Calculated properties

Cd8ZrTi3O16 (space group P2) / r2SCAN / mean separation ⟨d⟩ between titanium and its 6 closest neighbors: 1.988 angstrom / mean separation ⟨d⟩ between zirconium and its 6 closest neighbors: 2.104 angstrom
Sn2PtS2Se4 (space group P3m1), neutral Se vacancy (site 4 of 4), 36-atom cell, from the pure elements / r2SCAN+rVV10 / formation enthalpy: 1.60 eV
AlBN2 (space group No. 156), silicon replacing boron, 1-in-9 replacement / MACE-MPA-0+D3(BJ) (machine-learned potential) / substitutional energy: -0.53 eV
ordered Mg0.125Zn0.875O (space group No. 12), cadmium replacing zinc (site 1 of 4), 1-in-21 replacement / LDA (remark: doubtful: it includes the strain energy of another functional's geometry) / substitutional energy: 1.33 eV
MgBaO2 (space group No. 62), (001) surface plane, film 18.0 angstroms in thickness / HSE06 / CBM depth below vacuum: 1.43 eV
Ba3LaO4 (space group C2/m) / OFR2 / density of states within about 0.4 eV of the Fermi energy: 0.243 states/eV per atom
TaGdO4 (space group No. 13), titanium replacing tantalum, 1-in-4 replacement / PBEsol / net magnetic moment of the simulation cell (spin only): 27 μ_B / largest single-site spin moment (m_max): 6.848 μ_B
Au2Ca (space group No. 74), neutral calcium vacancy defect, periodic cell with 24 atoms / r2SCAN+D4 / density of states within about 0.4 eV of the Fermi energy: 0.288 states/eV per atom
RaAs2O6 (space group No. 162), (10-11) surface plane, film 7.0 angstroms in thickness / PBEsol / CBM depth below vacuum: 2.84 eV
BeMgSi2P4 (space group No. 82), indium replacing silicon (site 1 of 2), 1-in-10 replacement / PBEsol+D3 (remark: doubtful: the moment doesn't fit the electron count, so bands are partly filled on this k-mesh) / net magnetic moment of the simulation cell (spin only): 0.590 μ_B / largest single-site spin moment (m_max): 0.028 μ_B
InZn3Ca2 (space group No. 8), (010) surface plane, film 6.8 angstroms in thickness / r2SCAN / mean distance to the closest neighbouring atom: 2.778 angstrom / height difference between the highest and lowest nuclei in the film: 5.147 angstrom / minimum atomic pair distance r_min: 2.544 angstrom
Sn2NiRuTa2 (space group No. 122) / MACE-MPA-0 (machine-learned potential) (remark: without LO-TO splitting) / highest-frequency Γ mode without LO–TO splitting: 231 1/cm